formula, case, method, remark, result
amorphous 2:1:3 indium-gallium-zinc oxide, "O atom (neighbours Ga at 1.86 Å (which has 4 O), Zn at 2.10 Å (4 O), Zn at 2.19 Å (4 O), In at 2.19 Å (5 O); 2.37 Å from the defect) at an O vacancy (charge 0; the missing O was bonded to 2 In, 1 Ga and 1 Zn; nearest metals In at 1.9 Å, In at 2.2 Å, Ga at 2.4 Å, Zn at 3.0 Å and Zn at 3.4 Å)", LAK with a full core hole on r2SCAN geometries, such values missed their lab check; a learned potential made the glass; includes a lasting rearrangement of the glass, "O K-edge absorption onset shift relative to the same atom without the defect -0.62 eV; ΔE_centroid (O K-edge XAS, relative to the same atom without the defect) -0.32 eV"
a-In-Zn-O (cation ratio In:Zn = 2:1), "O atom (neighbours Zn at 2.04 Å (which has 4 O), In at 2.17 Å (5 O), In at 2.18 Å (5 O), In at 2.50 Å (5 O); 2.21 Å from the defect) at an O vacancy (charge +2; the missing O was bonded to 3 In and 1 Zn; nearest metals Zn at 2.1 Å, In at 2.4 Å, In at 2.5 Å, In at 3.0 Å and Zn at 3.7 Å)", r2SCAN with a full core hole, such values missed their lab check; a learned potential made the glass; includes a lasting rearrangement of the glass, "O K-edge absorption onset shift relative to the same atom without the defect -0.01 eV; ΔE_centroid (O K-edge XAS, relative to the same atom without the defect) -0.13 eV"
a-InGaZnO₄ at a low density of 5.53 g/cm³, hydroxyl's O at interstitial H (charge +1), r2SCAN with half a core hole, such values missed their lab check; a learned potential made the glass; some sites aren't minima in HSE06; some sites include a lasting rearrangement of the glass, "O K-edge XAS onset shift vs. the same atom without the defect (mean of the 7 sites with 1 Ga and 2 Zn nearest neighbors) 2.27 eV; O K-edge XANES onset-energy shift relative to the defect-free host at the same atom, averaged over the 6 sites coordinated by 2 In 1.90 eV; O K-edge XAS onset shift vs. the same atom without the defect (mean of the 5 sites with 2 In and 1 Zn nearest neighbors) 2.06 eV; O K-edge XANES onset-energy shift relative to the defect-free host at the same atom, averaged over the 3 sites coordinated by 3 In 2.14 eV; O K-edge XAS onset shift vs. the same atom without the defect (mean of the 4 sites with 1 In and 1 Ga nearest neighbors) 1.78 eV; shift of the O K-edge absorption onset relative to the same atom without the defect, mean over the 3 sites bonded to 1 In, 1 Ga and 1 Zn 2.13 eV"
amorphous 1:4:1 indium-gallium-zinc oxide, "O atom (neighbours Ga at 1.83 Å (which has 4 O), Ga at 1.99 Å (5 O), Zn at 2.09 Å (4 O); 3.23 Å from the defect) at an O vacancy (charge 0; the missing O was bonded to 2 Ga and 1 Zn; nearest metals Zn at 1.3 Å, Ga at 1.5 Å, Ga at 2.9 Å, Ga at 3.2 Å and Ga at 3.3 Å)", LAK with a full core hole on r2SCAN geometries, such values missed their lab check; a learned potential made the glass, "O K-edge absorption onset shift relative to the same atom without the defect -0.42 eV; ΔE_centroid (O K-edge XAS, relative to the same atom without the defect) 0.06 eV"
amorphous 2:3:1 indium-gallium-zinc oxide, "O atom (neighbours Ga at 1.80 Å (which has 4 O), Ga at 1.85 Å (4 O), In at 2.28 Å (5 O); 3.38 Å from the defect) at an O vacancy (charge +2; the missing O was bonded to 1 In and 2 Ga; nearest metals Ga at 2.4 Å, In at 2.5 Å, Ga at 3.4 Å, In at 3.4 Å and Ga at 3.4 Å)", LAK with a full core hole on r2SCAN geometries, such values missed their lab check; a learned potential made the glass; includes a lasting rearrangement of the glass, "O K-edge absorption onset shift relative to the same atom without the defect 0.29 eV; ΔE_centroid (O K-edge XAS, relative to the same atom without the defect) 0.23 eV"
a-Ga-Zn-O (cation ratio Ga:Zn = 1:1), "O atom (of a hydroxyl; neighbours Zn at 2.04 Å (which has 4 O), Zn at 2.08 Å (4 O), Zn at 2.15 Å (4 O); H at 0.983 Å; 0.98 Å from the defect) at interstitial H (charge +1; as a hydroxyl; nearest metals Zn at 2.4 Å, Zn at 2.5 Å, Zn at 2.5 Å, Ga at 3.0 Å and Zn at 3.0 Å)", r2SCAN with half a core hole, such values missed their lab check; a learned potential made the glass, "O K-edge absorption onset shift relative to the same atom without the defect 2.22 eV; ΔE_centroid (O K-edge XAS, relative to the same atom without the defect) 1.07 eV"
amorphous In-Ga oxide (In:Ga = 1:2), "O atom (neighbours Ga at 1.91 Å (which has 4 O), Ga at 1.92 Å (4 O), In at 2.26 Å (5 O); 1.64 Å from the defect) at an O vacancy (charge +2; the missing O was bonded to 3 Ga; nearest metals Ga at 1.9 Å, Ga at 2.1 Å, Ga at 2.4 Å, Ga at 3.1 Å and In at 3.3 Å)", r2SCAN with a full core hole, such values missed their lab check; a learned potential made the glass, "O K-edge absorption onset shift relative to the same atom without the defect 0.82 eV; ΔE_centroid (O K-edge XAS, relative to the same atom without the defect) -0.05 eV"
a-Ga-Zn-O (cation ratio Ga:Zn = 5:1), "O atom (neighbours Ga at 1.81 Å (which has 4 O), Ga at 1.91 Å (3 O), Zn at 1.94 Å (4 O); 3.16 Å from the defect) at an O vacancy (charge 0; the missing O was bonded to 3 Ga; nearest metals Ga at 1.6 Å, Ga at 1.6 Å, Ga at 2.9 Å, Zn at 3.7 Å and Ga at 3.7 Å)", LAK with a full core hole on r2SCAN geometries, such values missed their lab check; a learned potential made the glass, "O K-edge absorption onset shift relative to the same atom without the defect -0.66 eV; ΔE_centroid (O K-edge XAS, relative to the same atom without the defect) 0.00 eV"